First-principles data

beta-gallia, Al–Zr defect pair (Al_Ga–Zr_Ga), charge +1, on the Ga site with 6 O at 1.94 to 2.07 Å, atom: O with 1 Ga at 1.87 Å, 1 Al at 1.91 Å and 1 Zr at 2.02 Å, 1.9 Å from the defect
functional: r2SCAN ΔSCF
remark: such values missed their lab check
O 1s XPS chemical shift vs. the equivalent site in the defect-free crystal: 0.66 eV
O 1s XPS chemical shift vs. the mean of all oxygen sites in the defect-free crystal: 0.44 eV
initial-state contribution to the O 1s core-level shift relative to the same site in the perfect crystal: 0.58 eV
screening contribution to the O 1s binding-energy shift with respect to the corresponding site in the pristine crystal: 0.08 eV

monoclinic HfO₂(001)/amorphous SiO₂ stack, O atom (bonded to 2 Hf at 1.90 to 1.99 Å with an angle of 116°; 3.6 Å from the defect's centre; 0.2 Å into the monoclinic HfO2 from the interface) at Y on Hf's site (charge -1; 0.9 Å into the monoclinic HfO2 from the interface) in a stack
functional: r2SCAN ΔSCF on HSE06 geometries
remark: atoms' shifts narrowly missed their lab check; one small model of the interface
ΔBE of O 1s (reference: mean line inside monoclinic HfO₂, defect absent): -1.24 eV

amorphous oxide with a metal composition of In:Ga:Zn = 2:3:1, O atom (neighbours Ga at 2.02 Å (which has 5 O), In at 2.11 Å (4 O), In at 2.14 Å (5 O); 2.54 Å from the defect) at an O vacancy (charge 0; the missing O was bonded to 2 In and 2 Ga; nearest metals Ga at 1.6 Å, In at 2.0 Å, In at 2.2 Å, Ga at 2.2 Å and Zn at 3.5 Å)
functional: r2SCAN ΔSCF
remark: not checked against measurements; a learned potential made the glass
O 1s chemical shift in binding energy, referenced to the average of all O sites in the defect-free film: -0.28 eV

a-Al₂O₃ between two TaN(001) contacts (4.8 extra O/nm²), O atom (bonded to 1 Ta at 1.86 Å and 1 Al at 1.91 Å with an angle of 109°; bonded to the added Ta; 4.1 Å into the amorphous Al2O3 from the electrode's outer plane) at Ta on Al's site (2.4 Å into the amorphous Al2O3 from the electrode's outer plane) in a stack
functional: r2SCAN ΔSCF
remark: atoms' shifts narrowly missed their lab check; one small model of the interface; the stack has a lower, rebuilt form; the shift's zero is unsure by a few tenths of an eV
E_B(O 1s) − ⟨E_B⟩(O 1s in defect-free amorphous Al₂O₃, 3–5.5 Å from the metal): -1.04 eV

amorphous InGaZnO4 (cooled at 270 K/ps), O atom (of a hydroxyl; neighbours Zn at 1.94 Å (which has 4 O), Zn at 2.03 Å (4 O), In at 2.49 Å (4 O); H at 0.979 Å; 0.98 Å from the defect) at interstitial H (charge -1; as a hydroxyl; nearest metals Zn at 2.3 Å, Zn at 2.4 Å, In at 3.0 Å, Ga at 3.0 Å and In at 3.0 Å)
functional: r2SCAN ΔSCF
remark: a learned potential made the glass; metals trap two of the electrons, and in HSE06 such forms are almost never as stable as charge +1; without the cell's charged background, about 0.2 eV higher per unit of positive charge
O 1s chemical shift in binding energy, referenced to the average of all O sites in the defect-free film: 1.57 eV

SiO₂(101) (α-cristobalite, single SiOH: 4.9 nm⁻²), O atom (in C5H5FeO3; bonded to O and C; one of 2 alike) of the adsorbed product of the step O-Fe(C5H5)* + O3 → O-Fe(C5H5O3)* (earlier: FeCp2 binds at O-H and loses Cp as CpH), surface concentration Γ = 0.61 nm⁻²
functional: PBEsol ΔSCF on r2SCAN+rVV10 geometries
remark: not checked against measurements; the product may have lower forms; less sure, as electrons probably drifted into a level that the hole pulls down
O 1s binding energy shift relative to O bonded to O in gas-phase O₃: -2.54 eV

amorphous InGa₃Zn₂O₈ capped with amorphous Al₂O₃, O atom (bonded to 1 Al at 1.78 Å, 1 Ga at 1.87 Å and 1 In at 2.35 Å; bonded to the added Al; 3.9 Å into the amorphous InGa3Zn2O8 from the interface) at Al on Ga's site (charge 0; 2.1 Å into the amorphous InGa3Zn2O8 from the interface) in a stack
functional: r2SCAN ΔSCF on HSE06 geometries
remark: atoms' shifts narrowly missed their lab check; one small model of the interface
defect-induced shift in the O 1s binding energy of the same atom: -0.07 eV

amorphous In2O3, O atom (neighbours In at 2.08 Å (which has 5 O), In at 2.16 Å (5 O), In at 2.23 Å (5 O), In at 2.24 Å (4 O); 2.61 Å from the defect) at an O vacancy (charge 0; the missing O was bonded to 4 In; nearest metals In at 1.7 Å, In at 2.0 Å, In at 2.3 Å, In at 2.7 Å and In at 3.4 Å)
functional: HSE06 ΔSCF on r2SCAN geometries
remark: not checked against measurements; a learned potential made the glass
O 1s chemical shift in binding energy, referenced to the average of all O sites in the defect-free film: 0.55 eV